monoclinic Li2HfO3 (lithium metahafnate) in C2/c, No. 15
functional: r2SCAN meta-GGA
bulk modulus B0: 115 GPa

tetragonal Ti3Ni34O40 in I4/mmm, No. 139
functional: r²SCAN+U
elastic shear modulus: 97 GPa
E-modulus: 249 GPa

tetragonal GaBe2CuTe4 in I-42m, No. 121
functional: perturbation theory (r²SCAN)
electronic contribution to the dielectric constant as entered in AMSET: 8.7

rhombohedral Sn3Sr in R-3m, No. 166
functional: r2SCAN meta-GGA
net magnetization: 0.00 μ_B/atom

galena (lead monosulfide)
functional: r2SCAN meta-GGA
r2SCAN electron-phonon coupling constant λ at a doping of 0.05 holes per atom: 0.51
ω_log (r2SCAN, 0.05 holes/atom): 12.4 meV
anisotropic Tc at a doping of 0.05 holes per atom (r2SCAN): 2.1 K
r2SCAN superconducting transition temperature at a doping of 0.05 holes per atom: 1.8 K

tetragonal Sr2IrO4 (distrontium iridium tetroxide) in I4_1/acd, No. 142
functional: Meep, on r²SCAN
248 nm extinction ratio as a wire-grid polarizer: 13.3 dB
wire-grid polarizer transmittance at 248 nm: 61 %

triclinic ZrCaGeO5 in P-1, No. 2
functional: DD-r²SCANH with spin-orbit coupling
DD-r2SCANH minimum direct gap minus fundamental gap: 0.00 eV

antiperovskite Sc3InC in Pm-3m
functional: r²SCAN, at 300 K with vibrations
r2SCAN volume at room temperature including vibrational effects: 18.93 Å^3/atom

CdBe4Te5 in I-4m2, temperature: 300, mass of: Cd, mass: 9.0
functional: Boltzmann equation in r²SCAN, with Cd's mass set to 9
average lattice thermal conductivity at room temperature (BTE, r2SCAN) with the atomic mass of one element changed: 21.80 W/(m K)
phonon thermal conductivity κph in the highest-κ direction at room temperature, from the Boltzmann equation with r2SCAN and a modified mass for one element: 26.39 W/(m K)
r2SCAN BTE phonon thermal conductivity κph in the direction of poorest heat conduction at room temperature, with one element assigned a different mass: 12.61 W/(m K)
r2SCAN-BTE phonon thermal conductivity anisotropy factor (highest/lowest direction) at room temperature after changing the atomic mass of one element: 2.09
r2SCAN BTE isotope-pure κph at room temperature, averaged over directions, with one element assigned a different mass: 26.46 W/(m K)
r²SCAN BTE mode-averaged phonon linewidth normalized by frequency at room temperature with mass substitution on one element: 0.54 %

Zn2GaO2N in Cmc21
functional: HSE06 with spin-orbit coupling where it matters, at 300 K
n-type DOS effective mass md* at the HSE06 level: 0.22 m_e

Fe9O10 in P-1, gap: own, wavelength: 700, thickness: 200
functional: r²SCAN+U with independent particles and r²SCAN+U's gap
variation of the optical absorption onset with polarisation: 1.16 eV
absorption coefficient at 700 nm: 11.34 per μm
theoretical maximum solar cell efficiency for a film 200 nm thick: 22.8 %
IPA optical dielectric constant: 5.75

Sc3MoN4 in I-43m
functional: HSE06 hybrid DFT
theoretical minimum direct band gap: 1.64 eV
density ρ: 5.53 g cm⁻³
energy above the convex hull of competing phases: -35 meV atom⁻¹

hexagonal Zn3LuAs3 in P6_3/mmc, No. 194, gap: HSE06, wavelength: 589, thickness: 500
functional: an independent-particle absorption spectrum (r²SCAN, shifted to HSE06's gap)
theoretical energy of the absorption threshold above the fundamental gap: 1.03 eV
index of refraction at 589 nm: 4.51
optical anisotropy Δn (589 nm): 0.102

tetragonal AlAgGeSe4 in I-4, No. 82
functional: r2SCAN meta-GGA
largest principal value of the r2SCAN BTE lattice thermal conductivity tensor at room temperature: 2.04 W/(m K)

tetragonal InHg2AgSe4 in I-42m, No. 121
functional: HSE06 hybrid DFT
theoretical minimum direct band gap: 0.36 eV

monoclinic Hf3KTe6 in C2/m, No. 12
functional: r2SCAN meta-GGA
net magnetization: 0.00 μ_B/atom

tetragonal Zn4CdO5 in I-4m2, No. 119
functional: r2SCAN meta-GGA
high-frequency dielectric constant ε∞ (r2SCAN): 5.18

In4BiP3 in Amm2, (100) surface
functional: r²SCAN+rVV10
surface energy σ: 0.59 J/m²

triclinic RuSi4P4 in P1, No. 1
functional: r2SCAN meta-GGA
average volume per atom: 16.8 Å^3/atom

monoclinic MgBiO3 in P2_1/c, No. 14
functional: r2SCAN meta-GGA
average volume per atom: 12.8 Å^3/atom

Sr2La2O5 in Cmcm
functional: DD-RSH-CAM with spin-orbit coupling
theoretical band gap: 5.77 eV

rock-salt ZnS in Fm-3m
functional: r2SCAN meta-GGA
enthalpy of formation: -0.67 eV/atom
experiment: ZnS (F-43m): formation enthalpy = -205.98 kJ/mol, or -1.0674 eV/atom (298 K, more stable of two crystalline forms)

tetragonal Au4SiO4 in P4_2/n, No. 86
functional: phonons at Γ and the response to a field (r²SCAN)
static relative permittivity supplied to AMSET: 8.4
effective polar optical phonon energy: 55 meV

rhombohedral ZrTmN2 in R-3m, No. 166
functional: r2SCAN meta-GGA
enthalpy of formation: -2.07 eV/atom

tetragonal Ga3Sr5 in I4/mcm, No. 140
functional: r2SCAN meta-GGA
bulk modulus B0: 26 GPa

tetragonal In7ZnBa2 in P4mm, No. 99
functional: r²SCAN+rVV10, for the best-conducting or the mean polarisation
remark: above a zero of ε1 at 1.29 eV that is too damped to count
lowest plasmon energy for the electric field along the most conductive direction or averaged over directions: 10.66 eV

ZrSnO3 in R-3
functional: r²SCAN's bands fitted to HSE06's (with spin-orbit coupling)
Eg used (HSE06+SOC): 2.92 eV

orthorhombic AlSiCN in Pmn2_1, No. 31, temperature: 300, grain: 20
functional: Boltzmann equation in the hybrid HSE06
average lattice thermal conductivity at room temperature from the Boltzmann transport equation (HSE06): 264.04 W/(m K)
lattice thermal conductivity along the least conductive direction at room temperature (BTE, HSE06): 241.73 W/(m K)
ratio of κL along the most conductive direction to that along the least conductive at room temperature (Boltzmann transport, HSE06): 1.26
phonon ⟨Γ/ω⟩ at room temperature (HSE06, BTE): 0.18 %
κC/(κP + κC) at room temperature (phonon BTE, HSE06): 0.04 %
orientation-averaged phonon thermal conductivity at room temperature for a crystallite size of 20 nm, calculated with the HSE06 hybrid functional: 28.0 W/(m K)

tetragonal BaTe3 (barium tritelluride) in P-42_1m, No. 113
functional: strained cells' stresses (r²SCAN+rVV10)
longitudinal elastic stiffness given to AMSET: 56 GPa

rhombohedral Mo3AlMgLiO12 in R-3, No. 148
functional: r²SCAN with independent particles and HSE06's gap, where absorption reaches 1 per μm
remark: by direct transitions alone, 0.12 eV above the indirect gap
absorption onset (α = 1 μm⁻¹): 5.62 eV

rutile GeO2 in P42/mnm
functional: G₀W₀@r²SCAN (with r²SCAN's spin-orbit coupling added)
theoretical G0W0+SOC direct band gap: 4.50 eV
theoretical ΔEg (direct minus fundamental, SOC-corrected G0W0): 0.00 eV

monoclinic ZrHg3S2Cl6 in P2_1/c, No. 14
functional: HSE06 hybrid DFT
theoretical minimum direct band gap: 4.05 eV